DFT results

CaAg<sub>2</sub>GaS<sub>4</sub> in I-42m, (100) surface plane, 6.8 Å film
functional: LDA
remark: doubtful: it includes the strain energy of another functional's geometry
specific surface energy: 0.55 J m-2

Mg4Ta3TiN8 in R-3m, neutral Mg vacancy (site 1 of 2), 32-atom cell
functional: r2SCAN+SOC
average DOS within approximately ±0.4 eV of the Fermi level: 0.239 states/eV per atom

Fe<sub>2</sub>Ga<sub>2</sub>S<sub>5</sub> in P6<sub>3</sub>/mmc, 2D form, 1 layer
functional: PBEsol+DMFT
remark: not the ground state
maximum long-time d-shell magnetic moment in the paramagnetic phase: 3.289 μB
largest unscreened (instantaneous) d-shell local moment: 3.372 μB

Zr<sub>2</sub>Ti<sub>2</sub>Al<sub>3</sub> in Cmmm
functional: r2SCAN
average DOS within approximately ±0.4 eV of the Fermi level: 0.618 states/eV per atom

SnO in P212121
functional: PBEsol
cell parameter a: 4.892 angstrom
b: 5.440 angstrom
c: 11.44 angstrom

Sc<sub>3</sub>RhPd<sub>2</sub>Ga<sub>3</sub> in P-62m, (10-10) surface plane, 12.6 Å film
functional: BEEF-vdW
work function: 4.01 eV

Pd<sub>3</sub>In in P6<sub>3</sub>/mmc, (0001) surface plane, 9.1 Å film
functional: HSE06
work function: 4.76 eV

Ti<sub>4</sub>N<sub>5</sub> in I4/m, vanadium-for-Ti substitution, 1 in 16
functional: r2SCAN
average DOS within approximately ±0.4 eV of the Fermi level: 0.256 states/eV per atom

BaRuIrAs2, (100) film, about 8 Å thick, with Rh for the outermost Ru
functional: HSEsol
theoretical VBM–CBM gap: 0.00 eV

Pt<sub>2</sub>Pd<sub>7</sub> in P-62m, neutral missing Pt atom, 27-atom cell, Pd-rich
functional: HSE06
remark: doubtful: it includes the strain energy of another functional's geometry
energy of formation: 1.16 eV

Zr<sub>2</sub>Sn in I4/mmm
functional: GAM
average DOS within approximately ±0.2 eV of the Fermi level: 0.704 states/eV per atom
mean Fermi velocity ⟨v<sub>F</sub>⟩: 2.774 10⁵ m/s

UPO<sub>4</sub>Cl in Cmcm, (001) surface plane, 7.0 Å film
functional: HSE06
conduction band minimum below the vacuum level: 3.51 eV